[LDA] NbNi₅ [F4̄3m, no. 216]: density of states within about 0.4 eV of the Fermi level = 0.902 states/eV per atom
[SOGGA] cubic perovskite SrSiO₃, neutral antisite strontium on the silicon sublattice, 40 atoms per supercell (remark: doubtful: the moment doesn't fit the electron count, so bands are partly filled on this k-mesh): net spin moment of the cell = 1.302 μB, largest spin moment on one atom = 0.064 μB
[HSE06] NbMo₂RuN₄ [P3m1, no. 156], neutral ruthenium vacancy, 32-atom supercell, referenced to the pure elements (remark: doubtful: it includes the strain energy of another functional's geometry): formation energy = -1.69 eV
[PBEsol] NaMg₂InSe₄ [I4̄2m, no. 121]: lowest optical phonon at the zone centre (negative if imaginary) = 59.38 cm⁻¹
[r²SCAN+rVV10] GeSb4STe6 [P-3m1], Cd substituting for Sb (next to 6 Te), 1 in 16: computed widest gap near the Fermi level = 0.450 eV, computed gap between filled and empty levels = 0.000 eV
[r2SCAN] NaSO₂Br [P2₁/m, no. 11], (010) facet, 11.0 Å thick: computed smallest direct gap = 2.422 eV
[r2SCAN] PtPd₃Cu₃ [R3̄, no. 148]: density of states within about 0.4 eV of the Fermi level = 0.866 states/eV per atom
[HSE06] MoCo₂, film, in (001) orientation,, approximately 8 Å in thickness, {0001}-oriented with respect to the parent hexagonal axes: net magnetic moment = 0.96 μB per atom
[MEAM (force field)] Ag8Cu [R-3], (0001) surface, 20.8 Å film: surface energy = 0.84 J/m²
[vdW-DF3-opt1] Li₃AlCu₁₂ [Im3̄m, no. 229] (remark: doubtful: it includes the strain energy of another functional's geometry): energy of mixing from LiCu3 and AlCu3 in the Pm-3m structure = -8.498 meV/atom
[HSE06] ceria (CeO₂) [Fm3̄m, no. 225], (111) facet, 9.3 Å thick: computed band gap = 3.58 eV [lab value: bulk CeO2 (Fm-3m): band gap = 3.19 eV]
[HISS] ordered Sc₀.₄In₀.₆N [R3m, no. 160]: computed smallest direct gap = 2.408 eV, hole mass (harmonic mean over directions) = 0.623 m_e